First-principles data

otherwise H-covered Ge(110), reaction F* + H* → HF(g) (recombinative desorption) at two top atoms that face each other across a trough (Ge-F and Ge-H), 1.36 nm² cell; rev-vdW-DF2//r2SCAN+rVV10 (remark: r2SCAN+rVV10 missed its lab check on barriers; no saddle was found); activation barrier 1.85 eV
Si(100)-(2×1) surface with every surface dimer terminated by one Cl per atom, etch step (*Si)2(*SiCl)SiCl + Cl(g) → (*Si)2SiCl2 + *SiCl• (Cl• breaking the Si-Si dimer bond; biaxially strained by +2%), cell area 1.23 nm²; r2SCAN+rVV10 (remark: this method missed its lab check on barriers; no saddle was found; semilocal DFT tends to lower or remove radicals' barriers; the barrier from the intact adsorbed state is unknown); activation barrier (from the start of the path) 0.00 eV
otherwise H-covered AlN(0001), reaction H2(g) + C2H5* → H* + C2H6(g) (exchange with a surface group; the molecule's H atom bonds to the surface group's C atom, and the rest of the molecule stays on the surface) at a surface Al atom, H on three top atoms in four, a neighbouring Al bears H, 1.00 nm² cell; RPBE//r2SCAN+rVV10 (remark: not checked against measurements; a higher saddle may lie on the way); activation barrier (from the adsorbed state) 0.69 eV; transition-state energy (relative to the separated reactants) 0.58 eV
hydroxylated monoclinic HfO2(-111), with 2.3 terminal OH and 2.3 bridging OH per nm², reaction OH* + tBuOH → OtBu* + H2O (surface group's replacement), 1.31 nm² cell; HSE06-D3(BJ)//r2SCAN+rVV10 (remark: not checked against measurements; a lower path may exist; the barrier may be largely the molecule's release from another site); activation barrier (from the adsorbed state) 0.46 eV; transition-state energy (relative to the separated reactants) -0.99 eV; reverse barrier (from the adsorbed products) 0.04 eV; overall barrier (largest rise from any state to a later one, desorption included) 1.26 eV
bare Al(111), reaction OMe* → H2C=O* + H* (ligand's decomposition on a metal; following MeOH → OMe* + H), 1.10 nm² cell; r2SCAN+rVV10; activation barrier 1.92 eV; reverse barrier 1.09 eV
hydroxylated h-La$_2$O$_3$(0001) with 10.0 OH/nm², reaction O-H* + WF6 → O-WF5* + HF (first ligand exchange), surface supercell of 1.20 nm²; HSE06-D3(BJ)//r2SCAN+rVV10 (remark: r2SCAN+rVV10 missed its lab check on barriers; a higher saddle may lie on the way; a more strongly bound state lies off this path; other bonds change too); activation barrier (from the adsorbed state) 1.07 eV
β-Si$_3$N$_4$(0001) with 6.0 × 10¹⁴ OH/cm² and 6.0 × 10¹⁴ NH/cm², etch step (*N)SiF3 + HCl(g) → *NH + SiClF3(g) (HCl breaking the last Si-N back bond; once the site has reacted with 2 HF), in-plane cell area of 1.50 nm²; HSE06-D3(BJ)//r2SCAN+rVV10 (remark: r2SCAN+rVV10 missed its lab check on barriers; a higher saddle may lie on the way; a proton is already shared or passed in the adsorbed state; other bonds change too; the reference surface relaxed to a lower form; the surface is metastable, as it has a lower form); activation barrier (from the adsorbed state) 1.54 eV
α-cristobalite SiO$_2$(101) surface with 4.9 single silanol groups/nm², reaction Al-O-H* + ZrCl4 → Al-O-ZrCl3* + HCl (next cycle's ligand exchange; following O-H* + AlMe3 → O-AlMe2* + CH4 and then O-AlMe2* + H2O → O-AlMe(OH)* + CH4 and then O-AlMe(OH)* + H2O → O-Al(OH)2* + CH4; the grafted Al is bonded to one O and one OH of the surface), simulation cell of area 1.63 nm²; rev-vdW-DF2//r2SCAN+rVV10 (remark: r2SCAN+rVV10 missed its lab check on barriers; the starting surface has a lower form); activation barrier (from the adsorbed state) 0.98 eV; transition-state energy (relative to the separated reactants) -0.59 eV; reverse barrier (from the adsorbed products) 0.22 eV; overall barrier (largest rise from any state to a later one, desorption included) 1.17 eV
GaAs(110), with one OH on each top Ga and one H on each top As, reaction O-H* + Si2Cl6 → O-Si(SiCl3)Cl2* + HCl (first ligand exchange; SiCl3 = trichlorosilyl), 1.35 nm² cell; RPBE//r2SCAN+rVV10 (remark: r2SCAN+rVV10 missed its lab check on barriers; a lower path may exist); activation barrier (largest rise from a minimum to a saddle) 0.07 eV; transition-state energy (relative to the separated reactants) 0.83 eV; reverse barrier (from the adsorbed products) 0.78 eV; overall barrier (largest rise from any state to a later one, desorption included) 0.83 eV
amorphous-phase MgSiO$_3$, reaction Mg-O + NH3 → Mg-NH2 + H-O of one molecule with one Mg-O bond, at one typical 2.09 Å bond of the attacked MgO5 unit, leaving-group O attached to 1 Si and 3 Mg, its other bonds at 91°, 95° and 104° to this one; rev-vdW-DF2 on r2SCAN+rVV10 geometries (remark: barely checked against measurements; a learned potential made the glass; other bonds change too; probably about 0.2 eV too low, to judge by coupled cluster on molecules; the search is unsure in glasses with a metal; includes the molecule's move from another atom, where it may react more easily; a higher saddle may lie on the way); activation barrier (from the molecule's lowest state beside the bond) 0.59 eV
bare Ni(111) surface, reaction CoCp(CO)2 → Co(C5H5)(CO)* + CO* (dissociative adsorption), surface supercell of 0.83 nm²; RPBE//r2SCAN+rVV10 (remark: r2SCAN+rVV10 missed its lab check on barriers); activation barrier (from the adsorbed state) 0.01 eV; transition-state energy (relative to the separated reactants) -0.36 eV; reverse barrier 0.69 eV
amorphous-phase La$_2$Si$_2$O$_7$, reaction Si-O + NH3 → Si-NH2 + H-O of one molecule with one Si-O bond, attack on Si with 4 O ligands, at one bond of length 1.63 Å selected for a low TS, leaving O attached to 1 Si and 2 La at 100° and 130° relative to the bond; r2SCAN+rVV10 (remark: barely checked against measurements; a learned potential made the glass; other bonds change too; probably about 0.2 eV too low, to judge by coupled cluster on molecules; the search is unsure in glasses with a metal; the highest of 3 saddles; includes the molecule's move from another atom, where it may react more easily); activation barrier (from the molecule's lowest state beside the bond) 0.93 eV
Ta(110) with 0.8 Cl per nm² on its terrace, etch step *TaCl2 + *Cl → TaCl3(g) (the Ta is an adatom, and takes Cl from the terrace), 1.23 nm² cell; RPBE//r2SCAN+rVV10 (remark: not checked against measurements; a higher saddle may lie on the way; the saddle may be that of another motion); activation barrier 0.70 eV; overall barrier (largest rise from any state to a later one, desorption included) 3.79 eV
clean (10-10) surface of GaN strained in-plane by +1.5%, reaction NH3(g) → NH2* + H* (dissociative adsorption; NH2 goes to the Ga atom and H to the N atom) at two bonded surface atoms (bare Ga and bare N), surface supercell of 1.35 nm²; r2SCAN+rVV10 (remark: this method missed its lab check on barriers); activation barrier (from the adsorbed state) 0.81 eV; transition-state energy (relative to the separated reactants) -0.81 eV; reverse barrier 1.15 eV
4H-SiC(000-1) slab whose top-layer C atoms are each capped with a single H, etch step (*Si)3CH + NF2(g) → (*Si)3C• + NHF2(g) (NF2• taking H), in-plane cell area of 0.98 nm²; HSE06-D3(BJ)//r2SCAN+rVV10 with a CCSD(T) cluster correction (remark: this method missed its lab check on barriers; its electronic state is in doubt; on the hexagonally stacked one of this polytype's two terraces; semilocal DFT tends to lower or remove radicals' barriers); activation barrier (from the adsorbed state) 1.01 eV; overall barrier (largest rise from any state to a later one, desorption included) 1.22 eV
m-ZrO$_2$(-111), clean surface, etch step NF3(g) → 2 F (each on 1 Zr) + F (on 2 Zr) + N (on 1 O), which forms NO, with the surface's Zr-O and Zr-O parted, where the NO is held as a cation (NF3 breaking its N-F bond), cell area 1.33 nm²; rev-vdW-DF2//r2SCAN+rVV10 (remark: not checked against measurements); activation barrier (from the adsorbed state) 0.17 eV; transition-state energy (relative to the separated reactants) -0.16 eV; reverse barrier 4.97 eV; overall barrier (largest rise from any state to a later one) 0.17 eV
diamond(100)-(2×1) with 1 H per dimer carbon (2 per dimer), etch step (*C)2(*CH)CH + HF(g) → (*C)2CHF + *CH2 (HF breaking the C-C dimer bond), in-plane cell area of 1.01 nm²; HSE06-D3(BJ)//r2SCAN+rVV10 with a CCSD(T) cluster correction (remark: r2SCAN+rVV10 missed its lab check on barriers); activation barrier (from the adsorbed state) 3.28 eV; transition-state energy (relative to the separated reactants) 3.16 eV; reverse barrier 1.56 eV
BaF$_2$(111), ligand transfer F* + Hacac → acac* + HF, which hands acac to a top Ba atom (originally bonded to 7 F), cell area 1.48 nm²; rev-vdW-DF2//r2SCAN+rVV10 (remark: r2SCAN+rVV10 missed its lab check on barriers; a lower path may exist); activation barrier (from the adsorbed state) 0.85 eV; transition-state energy (relative to the separated reactants) 0.15 eV; reverse barrier (from the adsorbed products) 0.48 eV; overall barrier (largest rise from any state to a later one, desorption included) 1.09 eV
(110)-oriented rutile SnO$_2$ with a bare surface, ligand transfer O* + CF4 → O-CF3* + F*, which hands F to a top Sn atom (originally bonded to 5 O), cell area 1.29 nm²; ωB97M-V//r2SCAN+rVV10 (remark: not checked against measurements; sensitive to the slab's thickness); activation barrier (from the adsorbed state) 1.98 eV; transition-state energy (relative to the separated reactants) 1.50 eV; reverse barrier 3.64 eV; overall barrier (largest rise from any state to a later one) 1.98 eV
clean InN(0001) with a 2×2 In-adatom reconstruction, reaction NH3(g) → NH2* + H* (dissociative adsorption; NH2 goes to the In rest atom and H to the In adatom) at an adatom and the nearest rest atom (bare In and bare In), surface supercell of 1.30 nm²; r2SCAN+rVV10 (remark: this method missed its lab check on barriers; the path was followed in a higher electronic state); activation barrier (from the adsorbed state) 1.51 eV; transition-state energy (relative to the separated reactants) 0.09 eV
Cl-covered Ge(001)-2×1, reaction AsH3(g) + Cl* → AsH2* + HCl(g) (exchange with a surface group; the two bonds swap partners) at a surface Sn atom next to Ge, 2.56 nm² cell; ωB97M-V//r2SCAN+rVV10 (remark: not checked against measurements); activation barrier (from the adsorbed state) 0.90 eV; transition-state energy (relative to the separated reactants) 0.64 eV; reverse barrier (from the adsorbed products) 0.90 eV; overall barrier (largest rise from any state to a later one, desorption included) 0.90 eV
Mo(110) with 5.4 Cl per nm² on its terrace, etch step *MoOCl2 + *Cl → MoOCl3(g) (the Mo is an adatom, and takes Cl from the terrace), 1.12 nm² cell; rev-vdW-DF2//r2SCAN+rVV10 (remark: not checked against measurements; a structure isn't fully relaxed; the saddle may be that of another motion); activation barrier 0.38 eV
clean (110) surface of InP, etch step *In + *PH2 + HBr(g) → *In-Br + PH3(g) (HBr turning PH2 into PH3; once the site has reacted with 2 HBr), cell area 1.47 nm²; HSE06-D3(BJ)//r2SCAN+rVV10 (remark: not checked against measurements; a lower path may exist; the reference surface relaxed to a lower form); activation barrier (from the adsorbed state) 0.17 eV; transition-state energy (relative to the separated reactants) -0.25 eV; reverse barrier (from the adsorbed products) 1.66 eV
Si$_{0.5}$Ge$_{0.5}$(100)-(2×1):H (one H per dimer atom), etch step (*Ge)(*Si)(*SiH)GeH + HF(g) → (*Ge)(*SiH)GeHF + *SiH (HF breaking the Ge-Si back bond), reactive Ge (initial bond lengths to H, Si, Si, Ge of 1.54, 2.40, 2.46, 2.44 Å), scission of the 2.40 Å bond, 1.22 nm² supercell; rev-vdW-DF2//r2SCAN+rVV10 (remark: r2SCAN+rVV10 missed its lab check on barriers; one random arrangement of the alloy); activation barrier (from the adsorbed state) 1.73 eV; transition-state energy (relative to the separated reactants) 1.53 eV; reverse barrier 1.29 eV; overall barrier (largest rise from any state to a later one) 1.73 eV